According to r2SCAN, W3P2 (P-4m2) has a net magnetic moment of 0.0 μB per atom.
According to r2SCAN+U, Mn3TaO6 (P1) has a density of 6.42 g/cm³.
At the r2SCAN level, Na3NbO4 (P2/c) (no spin) shows a calculated least direct gap of 4.50 eV.
At the r2SCAN level, VCo3B6 (Amm2) shows a bulk modulus of 295 GPa.